First-principles data

- a shorted capacitor of wurtzite AlN (0001) between O-ended RuO2(101) electrodes, 8 cation planes thick, rutile RuO2 strained to fit the film, single domain, at the interface that the polarization points away from: r²SCAN+rVV10 (remark: not checked against measurements; an electrode reconstructed; an interface reacted) distance between the film's outermost cation plane and the first electrode plane 1.14 Å, first-layer buckling of the electrode 2.33 Å, net Bader charge on the half of the electrode adjacent to the interface -5.21 e/nm², average atoms-in-molecules (AIM) charge q(N) of the film's outermost nitrogen -1.47 e, max. height of film N above the film's terminating cation layer 2.29 Å
- amorphous In-Ga-Zn oxide (In:Ga:Zn = 10:1:1), In atom (bonded to 5 O; 2.51 Å from the defect) at an O vacancy holding one H (charge +1; as H on metal; the missing O was bonded to 4 In; nearest metals In at 2.2 Å, In at 2.2 Å, In at 2.5 Å, In at 3.1 Å and Zn at 3.4 Å): HSE06 on r²SCAN geometries (remark: such values missed their lab check, which had only other elements; a learned potential made the glass) C_Q(¹¹⁵In) -400 MHz